r²SCAN predicts that Ti5Ta2Nb2 (space group P-1, no. 2) has an E_form of 0.1 eV per atom.
r2SCAN+U gives PbY2CoO6 (space group P21/c, no. 14) an E_form of -2.5 eV per atom.
r²SCAN gives Y2Cu4GeSi3 (space group P-4m2) an E_form of -0.5 eV per atom.
r²SCAN predicts that BaNiAgP (space group P4/nmm, no. 129) has an E_form of -0.6 eV per atom.
r²SCAN gives TiCoIrSi (space group F-43m, no. 216) an E_form of -0.8 eV per atom.
r²SCAN predicts that TaNi6Cu (space group P-6m2) has an E_form of -0.1 eV per atom.
r2SCAN+rVV10 gives AgAsSe3F6 (space group C2/m, no. 12) an E_form of -1.6 eV per atom.
r²SCAN gives Li8Zn2Ge3 (space group R-3c, no. 167) an E_form of -0.4 eV per atom.